Crystal & Functional & Result \\
\hline
oxygen on W(110) at +2% strain & the mean of r2SCAN and BEEF-vdW & E_ads(O) at 1/4 ML -4.21 eV; differential O adsorption energy from 1/4 to 1/2 ML -4.16 eV; ΔE_ads(O, 1/2 → 1 ML) -3.63 eV; work function change at 1/4 ML -0.06 eV; ν⊥(O) at 1/4 ML 490 1/cm; energy to exchange the top two layers with adsorbed oxygen 0.00 eV atom⁻¹ \\
oxygen on Cu(111) at +1.5% strain & r2SCAN (VASP, four layers) & E_ads(O) at 1/4 ML -1.78 eV; work function change at 1/4 ML 0.95 eV; ν⊥(O) at 1/4 ML 468 1/cm \\
oxygen on a monolayer of V on Rh on Ir(111) at +1% strain & BEEF-vdW (VASP) & E_ads(O) at 1/4 ML -5.64 eV; work function change at 1/4 ML 0.02 eV \\
oxygen on Zr(0001) & HSE06 (our DFT code) & E_ads(O) at 1/4 ML -6.21 eV; differential O adsorption energy from 1/4 to 1/2 ML -6.09 eV; ΔE_ads(O, 1/2 → 1 ML) -5.42 eV \\
oxygen on a +8% strained osmium (0001) surface with a layer of platinum just beneath the top atomic layer & PET-MAD (a learned potential) & E_ads(O) at 1/4 ML -5.16 eV; differential O adsorption energy from 1/4 to 1/2 ML -3.94 eV; ΔE_ads(O, 1/2 → 1 ML) -2.78 eV; ν⊥(O) at 1/4 ML 378 1/cm \\
oxygen on a monolayer of Al on Re on Hf(0001) at -2.5% strain & PET-MAD (a learned potential) & E_ads(O) at 1/4 ML -5.52 eV; differential O adsorption energy from 1/4 to 1/2 ML -5.34 eV; ΔE_ads(O, 1/2 → 1 ML) -6.01 eV; ν⊥(O) at 1/4 ML 461 1/cm \\
oxygen on Al(111) at -4.9% strain & the mean of r2SCAN and BEEF-vdW & E_ads(O) at 1/4 ML -4.35 eV; differential O adsorption energy from 1/4 to 1/2 ML -4.32 eV; ΔE_ads(O, 1/2 → 1 ML) -4.57 eV; ν⊥(O) at 1/4 ML 429 1/cm; energy to exchange the top two layers with adsorbed oxygen 0.00 eV atom⁻¹ \\
oxygen on Ni(111) at -4% strain & PET-MAD (a learned potential) & E_ads(O) at 1/4 ML -3.37 eV; differential O adsorption energy from 1/4 to 1/2 ML -2.12 eV; ΔE_ads(O, 1/2 → 1 ML) -0.0824 eV; ν⊥(O) at 1/4 ML 581 1/cm \\